DFT results

gas-phase reaction BF3(AsH3) → BF3 + AsH3 | PBE0-D3(BJ) (remark: a ligand is only loosely held) | d(B-As) to the leaving ligand in the reactant 3.145 Å | total Wiberg-Mayer bond order to the leaving ligand 0.10 | Σq_Bader over the atoms of the leaving ligand, reactant state 0.05 e | vertical electronic dissociation energy (unrelaxed fragments) 15 kJ mol⁻¹